compound & space group & system & theory & remark & result \\
\hline
La2AsBi & P4/mmm & - & BLYP & - & DOS within ~0.2 eV of EF 0.082 states/eV per atom; G_Hill 31.29 GPa; E_VRH 77.53 GPa; c11 89.19 GPa; c12 40.90 GPa; c13 18.62 GPa \\
WCo5Pd2 & Fmmm & - & r2SCAN-L & - & DOS within ~0.2 eV of EF 1.190 states/eV per atom; spin polarization near the Fermi level -51.31 %; largest atomic spin magnetic moment 1.364 μB \\
FeCo6Ni2 & Immm & - & GAM & - & DOS within ~0.2 eV of EF 1.170 states/eV per atom; spin polarization near the Fermi level -75.76 %; largest atomic spin magnetic moment 2.818 μB \\
Au5Cu3 & I4mm & at 4 GPa & AM05 & - & DOS within ~0.2 eV of EF 0.260 states/eV per atom \\
YFeB & P4/nmm & - & r2SCAN+rVV10 & doubtful: it relaxed to a cell whose proportions differ from the given one's by over 8% & DOS within ~0.2 eV of EF 0.590 states/eV per atom; spin polarization near the Fermi level -27.46 %; largest atomic spin magnetic moment 1.833 μB \\
InGe2Te3 & Immm & +1.5% biaxial strain in the (001) plane & GGA-PBEsol & - & DOS within ~0.2 eV of EF 0.389 states/eV per atom; strain energy 3.473 meV per atom; average in-plane stress (σxx + σyy)/2 (tensile > 0) 1.382 GPa \\
RuCo2CuAl4 & I4/mmm & - & MS-PBEl & - & DOS within ~0.2 eV of EF 0.292 states/eV per atom \\
Nb7Mo & P4/mmm & - & MS0 & - & DOS within ~0.2 eV of EF 1.255 states/eV per atom \\